DFT results

Task: estimate the HSE06 hybrid DFT result for IrMo3Ta4 (Pmmm, No. 47).
Answer: theoretical bandgap 0.00 eV

Task: estimate the HSE06@PBE result for a two-dimensional structure of SnGeS3 (in-plane strain: +2%, biaxial).
Answer: theoretical bandgap 2.83 eV